We ran SevenNet-0 (machine-learned potential) on the (10-10) face of MgSc2Hf in R-3m (3.7 Å film) (remark: doubtful: a label or description may not fit the structure that was computed) and found that its surface formation energy is 1.02 J/m^2.
We ran DFT-HSE06 on the (110) face of PtAg3Zn4 in P4/mmm (8.2 Å film) (remark: doubtful: it includes the strain energy of another functional's geometry) and found that its surface formation energy is 1.05 J/m^2.
We ran DFT-HSE06 on the (100) face of BaCa2Au2 in I4/mmm (4.8 Å film) (remark: doubtful: it includes the strain energy of another functional's geometry) and found that its surface formation energy is 0.41 J/m^2.
We ran DFT-HSE06 on the (010) face of Mg2Cd3Se2Te3 in Imm2 (4.5 Å film) and found that its surface formation energy is 0.26 J/m^2.
We ran r2SCAN+D3(BJ) on the (11-20) face of Pt2AuCu in R-3m (12.4 Å film) and found that its surface formation energy is 2.36 J/m^2.
When the (010) face of RbKPt2O4 in Amm2 (4.7 Å film) is calculated with TM (remark: doubtful: it includes the strain energy of another functional's geometry), the surface formation energy is 0.20 J/m^2.
When the (100) surface of BaMg2Si2 in I4/mmm (13.8 Å film) is calculated with vdW-DF-cx (remark: doubtful: it includes the strain energy of another functional's geometry), the surface formation energy is 1.13 J/m^2.
We ran DFT-HSE06 on the (001) face of SrPdIn in Pnma (8.5 Å film) (remark: doubtful: it includes the strain energy of another functional's geometry) and found that its surface formation energy is 0.84 J/m^2.